{"compound": "amorphous InGaZnO4 of low density (4.75 g/cm³)", "system": "O atom (neighbours Zn at 1.99 Å (which has 3 O), Zn at 2.05 Å (3 O), In at 2.16 Å (5 O), In at 2.17 Å (5 O); 2.8 Å from the defect) at an O vacancy (charge 0; the missing O was bonded to 1 In and 3 Zn; nearest metals Zn at 1.6 Å, In at 1.6 Å, Zn at 2.3 Å, Zn at 3.0 Å and Zn at 3.1 Å)", "method": "HSE06 ΔSCF on r2SCAN geometries", "remark": "not checked against measurements; a learned potential made the glass; includes a lasting rearrangement of the glass", "O 1s chemical shift in binding energy, referenced to the average of all O sites in the defect-free film [eV]": 0.13}
{"compound": "dried amorphous SiO2, with strained, exposed Si and 1.4 free OH per nm²", "system": "O atom (in CH3O3S; bonded to S, and to Si of the surface) of reacted MeSO3H (split into CH3O3S (on Si) and H (on O)), coverage 0.69 per nm²", "method": "PBEsol ΔSCF on r2SCAN+rVV10 geometries", "remark": "not checked against measurements; one small patch, and a learned potential made the glass; the surface is metastable, as it has a lower form; other products may be lower", "O 1s core-level shift vs. S-bonded O in gaseous MeSO3H [eV]": 0.86}